| Formula | Functional | Remark | q at EF = E_VBM + Eg/2 [e] | Highest thermodynamically stable charge state [e] | Stable charge state, min. [e] |
|---|---|---|---|---|---|
| C on S's site beside C on S's site in the same plane in free-standing monolayer 2H-WS2 | dielectric-dependent range-separated hybrid r²SCAN | a charge is only barely stable | 0.00 | 1 | -2 |